Computed values

transition-state theory on optB88-vdW//r²SCAN+rVV10 (no better than guessing on published processes) gives the initial uptake of tetraisopropoxohafnium with no inhibitor on bare Mo(110) vs. a-SiO$_{2}$ (4.1 OH/nm²) (precursor partial pressure 10 Pa) (remark: r2SCAN+rVV10 missed its lab check on sticking probabilities; first steps on ideal surfaces, not a film's selectivity; one patch of a glass that a learned potential made; the slab has a lower form; this approach missed its lab check on selectivity; uptake on Mo(110) may be too high) a log10 of the uptake rate on Mo(110) over that on SiO2 (150 °C) of 0.0, a log10 of the uptake rate on Mo(110) over that on SiO2 (250 °C) of 0.0 and a log10 of the uptake rate on Mo(110) over that on SiO2 (350 °C) of 0.0.